First-principles data

At the rSCAN level, a neutral Cu interstitial in Cs2SiF6 (Fm-3m) (36-atom cell) shows a net spin magnetic moment per cell of 1 μ_B and a largest on-site spin moment of 0.336 μ_B. At the PBE+D3(BJ) level, a neutral Al-on-P antisite (next to 4 Ga) in Ga3AlP4 (Pmm2) (32-atom cell) (remark: doubtful: the moment doesn't fit the electron count, so bands are partly filled on this k-mesh) shows a net spin magnetic moment per cell of 0.889 μ_B and a largest on-site spin moment of 0.276 μ_B. According to PBE0, neutral Se_W in ordered W0.5Mo0.5Se2 (P-6m2, #187) (24-atom supercell) (remark: doubtful) has a net spin magnetic moment per cell of 0.500 μ_B and a largest on-site spin moment of 0.135 μ_B. At the HSE06 level, Bi substituting for Sn in SrSnS3 (Pnma) (1 in 8) (remark: doubtful) shows a net spin magnetic moment per cell of 1 μ_B. At the HSE03 level, P substituting for Se in a sheet of MoSe2 (4.17% P) (remark: doubtful) shows a net spin magnetic moment per cell of 1 μ_B. According to PBEsol, N_O (next to 2 Al and 2 In) in InAlO3 (indium aluminum oxide) (R32, #155) (4.17% N substitution) has a net spin magnetic moment per cell of 0.999 μ_B. At the PBE level, C substituting for N in LaN3O6 (R3m) (16.7% C) shows a net spin magnetic moment per cell of 1 μ_B and a largest on-site spin moment of 0.307 μ_B. At the LDA level, neutral V_P (site 3 of 3) in ordered AlP0.75As0.25 (Cm, #8) (32-atom supercell) (remark: doubtful) shows a net spin magnetic moment per cell of 0.002 μ_B and a largest on-site spin moment of 0.000 μ_B. At the PBE level, Sb_Pb in rocksalt PbTe (Fm-3m, #225) (25% Sb substitution) (remark: doubtful) shows a net spin magnetic moment per cell of 0.154 μ_B and a largest on-site spin moment of 0.048 μ_B. According to LDA+U, neutral Br_i in rhombohedral CrBr3 (32-atom supercell) has a net spin magnetic moment per cell of 23 μ_B and a largest on-site spin moment of 3.005 μ_B. At the PBEsol level, Pb_In in ScCdInO4 (scandium cadmium indium oxide) (R3m, #160) (1 in every 4 substituted) (remark: doubtful) shows a net spin magnetic moment per cell of 0.001 μ_B and a largest on-site spin moment of 0.000 μ_B. At the PBE+D3(BJ) level, a neutral Ti interstitial in Hf3TiS8 (P2/m) (24-atom cell) (remark: doubtful) shows a net spin magnetic moment per cell of 0.115 μ_B and a largest on-site spin moment of 0.046 μ_B. At the PBE level, Si substituting for As in BaAgAs (P63/mmc) (1 in 8) (remark: doubtful) shows a net spin magnetic moment per cell of 0.376 μ_B and a largest on-site spin moment of 0.033 μ_B. According to PBEsol, Ge_Al (site 1 of 5) in ordered AlAs0.8Sb0.2 (R3m, #160) (1 in every 20 substituted) (remark: doubtful: the moment doesn't fit the electron count, so bands are partly filled on this k-mesh) has a net spin magnetic moment per cell of 0.557 μ_B and a largest on-site spin moment of 0.084 μ_B. According to HSE06, Zr_Sc (site 1 of 2) in Na2LiSc3S6 (sodium lithium scandium sulfide) (P2/m, #10) (1 in every 6 substituted) (remark: doubtful) has a net spin magnetic moment per cell of 0.000 μ_B and a largest on-site spin moment of 0.000 μ_B. According to PBE+D3(BJ), Pb substituting for In in InGaSSe (R3m) (1 in 7) (remark: doubtful) has a net spin magnetic moment per cell of 0.481 μ_B and a largest on-site spin moment of 0.083 μ_B. According to LDA, Sb_Te in BiTeCl (P63mc, #186) (with 12.5% antimony and +4.5% equibiaxial strain parallel to (0001) in the ordered crystal's frame) (remark: doubtful) has a net spin magnetic moment per cell of 0.215 μ_B and a largest on-site spin moment of 0.046 μ_B. At the PBE+D3 level, Si6CN7 (Pm, #6) (near configuration) shows a net spin magnetic moment per cell of 2 μ_B and a largest on-site spin moment of 0.865 μ_B. At the PBEsol level, S_N (site 1 of 4) in Mg2GeSiN4 (Pc, #7) (12.5% S substitution) (remark: doubtful: the moment doesn't fit the electron count, so bands are partly filled on this k-mesh) shows a net spin magnetic moment per cell of 0.860 μ_B and a largest on-site spin moment of 0.101 μ_B. At the LAK level, N_O in ordered Mg0.5Zn0.5O (R-3m, #166) (1 in every 14 substituted) shows a net spin magnetic moment per cell of 1 μ_B and a largest on-site spin moment of 0.445 μ_B. At the PW91 level, a neutral N vacancy (site 4 of 8) in SiGe5N8 (Pm) (28-atom cell) (remark: doubtful: the moment doesn't fit the electron count, so bands are partly filled on this k-mesh) shows a net spin magnetic moment per cell of 0.529 μ_B and a largest on-site spin moment of 0.054 μ_B. At the r2SCAN level, a neutral In-on-P antisite in AlIn3P4 (P-43m) (32-atom cell) shows a net spin magnetic moment per cell of 2 μ_B and a largest on-site spin moment of 0.137 μ_B. According to r2SCAN, Zn substituting for B (site 1 of 4) in AlGaB4N6 (Pm) (1 in 8) has a net spin magnetic moment per cell of 0.961 μ_B and a largest on-site spin moment of 0.249 μ_B. At the LDA level, neutral V_P (next to 4 Al) in ordered In0.5Al0.5P (P-4m2, #115) (32-atom supercell) (remark: doubtful) shows a net spin magnetic moment per cell of 0.000 μ_B and a largest on-site spin moment of 0.000 μ_B.